We ran transition-state theory on r2SCAN+rVV10 on the reaction NH2* + H2S → SH* + NH3 (surface group's replacement) on amorphous Si3N4 with 4.3 NH2 and 4.3 NH per nm² (1.16 nm² cell) (remark: not checked against measurements; a higher saddle may lie on the way; its edge-sharing tetrahedra may be unusually reactive; one patch of a glass that a learned potential made) and found that its log10 of the number of barrier crossings per second per free site from the gas at 1 Torr and 100 °C is -6.4, its log10 of the number of barrier crossings per second per free site from the gas at 1 Torr and 200 °C is -4.7, its log10 of the number of barrier crossings per second per free site from the gas at 1 Torr and 300 °C is -3.6, its log10 of the number of barrier crossings per second per free site from the gas at 1 Torr and 400 °C is -2.8, its log10(k<sub>f</sub>/s⁻¹) at 100 °C starting from the adsorbed pre-reaction complex is -2.8 and its log10(k<sub>f</sub>/s⁻¹) at 200 °C starting from the adsorbed pre-reaction complex is 0.2.
We ran transition-state theory on RPBE//r2SCAN+rVV10 on the etch step Br2(g) → Br (on a further Ge) + Br (on a further Ge), with the surface's Ge-Ge and Ge-Ge parted, and Ge-H formed (the first reaction of Br2 near the Ge-Ge back bond of (*Ge)GeBr3) on Ge(111), with one H on each top Ge atom (1.25 nm² cell) (remark: r2SCAN+rVV10 missed its lab check on barriers; a lower path may exist; another bond may react more easily) and found that its decadic logarithm of the barrier-crossing frequency per vacant site in s⁻¹ from the gas at 1 Torr and 25 °C is -15.3, its decadic logarithm of the barrier-crossing frequency per vacant site in s⁻¹ from the gas at 1 Torr and 250 °C is -8.0 and its decadic logarithm of the barrier-crossing frequency per vacant site in s⁻¹ from the gas at 1 Torr and 600 °C is -3.9.
We ran transition-state theory on HSE06-D3(BJ)//r2SCAN+rVV10 with a CCSD(T) cluster correction on the reaction CH3(g) + H* → CH4(g) (abstraction by a radical) at a surface Si atom on H-saturated Si(001)-(2×1) surface (2.36 nm² cell) (remark: r2SCAN+rVV10 missed its lab check on barriers) and found that its log10 of the number of barrier crossings per second per free site from the gas at 1 Torr and 400 °C is 3.6, its log10 of the number of barrier crossings per second per free site from the gas at 1 Torr and 600 °C is 3.9, its log10 of the number of barrier crossings per second per free site from the gas at 1 Torr and 800 °C is 4.1 and its log10 of the number of barrier crossings per second per free site from the gas at 1 Torr and 1000 °C is 4.3.
We ran transition-state theory on rev-vdW-DF2//r2SCAN+rVV10 on the reaction O-AlEt2* + H2O → O-AlEt(OH)* + C2H6 (co-reactant's ligand exchange; following O-H* + AlEt3 → O-AlEt2* + C2H6; the grafted Al is bonded to two O of the surface) on hydroxylated monoclinic HfO<sub>2</sub> (001) with a bridging OH density of 7.6 nm⁻² (1.06 nm² cell) (remark: r2SCAN+rVV10 missed its lab check on barriers; the barrier may be largely the molecule's release from another site) and found that its log10 of the number of barrier crossings per second per free site from the gas at 1 Torr and 200 °C is 3.6, its log10 of the number of barrier crossings per second per free site from the gas at 1 Torr and 300 °C is 3.2, its log10 of the number of barrier crossings per second per free site from the gas at 1 Torr and 400 °C is 2.9, its log10(k<sub>f</sub>/s⁻¹) at 100 °C starting from the adsorbed pre-reaction complex is 3.5, its log10(k<sub>f</sub>/s⁻¹) at 200 °C starting from the adsorbed pre-reaction complex is 5.2 and its log10(k<sub>f</sub>/s⁻¹) at 300 °C starting from the adsorbed pre-reaction complex is 6.3.